First-principles data

At the vdW-DF-cx level, CdInAsS (R3m, #160) shows a volume of 26.7 Å³ per atom.
At the r2SCAN level, a (20-21)-oriented surface of LiHg3 (P63/mmc, #194) shows a work function of 3.97 eV.
At the r2SCAN with the gap of HSE06, with independent particles level, InRuO4 (P21/c, #14) shows a film's extinction coefficient k at 365 nm of 1.18 and a film's refractive index n at 365 nm of 2.87.
In the lab, Mg(ClO4)2 (P21/c) shows a density of 2.6 g/cm³ (298 K). At the r2SCAN level, anhydrous magnesium perchlorate (P21/c, #14) shows a density of 2.62 g/cm³, an energy above competing phases of 83 meV/atom and a cohesive energy of 2.99 eV/atom.
At the Meep, on r2SCAN+rVV10 with the gap of HSE06 level, PbHoCuSe3 (Pnma, #62) (gap: HSE06) shows a mask's difference in best focus between two pitches of 7.7 nm and a contrast of the mask's dense lines of 93.8 %.
At the DD-r2SCANH with spin-orbit coupling level, MgCdSe2 (Pna21) shows a calculated band gap of 3.18 eV.
At the r2SCAN+rVV10 level, Ag2ZnSiTe4 (I-42m) shows a lattice thermal conductivity along a at 300 K by the Boltzmann equation in r2SCAN of 1.37 W/(m K), a lattice thermal conductivity along b at 300 K by the Boltzmann equation in r2SCAN of 1.37 W/(m K), a lattice thermal conductivity along c at 300 K by the Boltzmann equation in r2SCAN of 0.91 W/(m K), a free path beyond which half of the heat is carried at 300 K by the Boltzmann equation in r2SCAN of 13.8 nm, a mean lattice thermal conductivity with one isotope of each element at 300 K by the Boltzmann equation in r2SCAN of 1.24 W/(m K) and a share of the heat-carrying phonons' scattering that is by four-phonon collisions at 300 K by the Boltzmann equation in r2SCAN of 23.0 %.
According to r2SCAN, Ga4SnSb2Te (I-42m) (temperature: 600, carriers: electrons, doping: 19) has a calculated band gap with spin-orbit coupling of 0.26 eV.
According to r2SCANh, Cs2PbO2 (P-1, #2) has a static permittivity of 8.9.
According to r2SCAN+U, at 300 K with vibrations, NiMnF6 (R-3, #148) has a volume at 300 K with vibrations by r2SCAN+U of 11.74 Å³ per atom.
At the r2SCAN+rVV10 level, BaBS3 (P1, #1) shows a bulk modulus of 31 GPa.
At the r2SCAN level, Bi3Mo2SbO12 (P1, #1) shows a shear modulus of 39 GPa and a Young's modulus of 92 GPa.
At the r2SCAN+rVV10 level, KTl(CN)4 (I41/a) shows a density of 2.94 g/cm³, an energy above competing phases of 516 meV/atom and a cohesive energy of 4.99 eV/atom.
At the r2SCAN level, the (101) surface of IrO2 (P42/mnm) shows a work function of 5.33 eV.
At the r2SCANh level, In5P3Te3 (Cm) shows a calculated band gap of 1.12 eV.
At the r2SCAN level, Gd2ScNbO7 (Imma, #74) shows a largest atomic moment of 6.86 μB, a magnetisation of 0.00 T and a lead of parallel spins over the best other order of -2 meV per magnetic atom.